r2SCAN predicts that a CsReF$_{6}$(11$\bar{2}$0) slab (space group No. 148) (t$_{film}$ = 12.1 Å) has a largest single-site spin moment (m$_{max}$) of 1.111 Bohr magnetons. r2SCAN gives a HfZrAuAg(110) slab (space group No. 99) (t$_{film}$ = 7.3 Å) a work function φ of 4.25 eV. BEEF-vdW gives the Zr$_{Ca}$ defect (next to 6 Au and 2 Pd) in Ca$_{6}$PdAu$_{5}$ (space group No. 12) (site fraction 1/18) a density of states within about 0.4 eV of the Fermi energy of 0.584 states/eV per atom. r2SCAN predicts that a Mg$_{2}$C$_{3}$(001) slab (space group No. 58) (t$_{film}$ = 5.6 Å) has an E$_{vac}$ − E$_{CBM}$ of 2.45 eV. r2SCAN+rVV10 predicts that the V$_{Re}$[0] defect in NiRe$_{2}$O$_{8}$ (space group No. 164) (cell size N$_{atoms}$ = 33) has an average outward breathing displacement of the defect's nearest neighbours of -0.812 angstrom and a maximum displacement of a host atom from its unrelaxed position of 2.283 angstrom. PBEsol gives the B$_{i}$[0] defect in CaY$_{2}$SnN (space group No. 123) (cell size N$_{atoms}$ = 30) a density of states within about 0.4 eV of the Fermi energy of 0.339 states/eV per atom. SOGGA predicts that Cs$_{3}$Y$_{3}$Zn$_{3}$BiSe$_{8}$ (space group No. 63) (far configuration) (remark: doubtful: it includes the strain energy of another functional's geometry) has a pair interaction energy (negative = attractive) of -0.346 eV. PET-OMat-S (machine-learned potential) gives Ta$_{3}$Nb$_{5}$N$_{8}$ (space group No. 156) a bulk modulus of 327 GPa.